Formula  Symmetry  System  Functional  Remark  Energy per atom referenced to the P-6m2-ordered phase with 33% unlike pairs [meV atom⁻¹]
hexagonal Al2SeS  P-6m2  P-6m2 order with 0% unlike pairs  r²SCAN+D4  doubtful: it includes the strain energy of another functional's geometry  -0.161
hexagonal Ga2SeS  P-6m2  P-6m2 order with 0% unlike pairs  PBE+D4  doubtful: it includes the strain energy of another functional's geometry  -0.481
trigonal In2SeS  P3m1  P3m1 order with 33% unlike pairs  r²SCAN+D3(BJ)-ATM  -  -0.011